Calculated properties

Compound & Space group & Theory & Result \\
\hline
NpHg$_{3}$Se$_{2}$Cl$_{6}$ & C2/m, No. 12 & r2SCAN+rVV10 & first-neighbor distance r(Hg–Se) 2.54 Å; first-neighbor distance r(Np–Cl) 2.59 Å \\
CsZnGaF6 & Imma & r²SCAN & first-neighbor distance r(Ga–F) 1.87 Å; first-neighbor distance r(Zn–F) 1.97 Å; first-neighbor distance r(Cs–F) 3.08 Å \\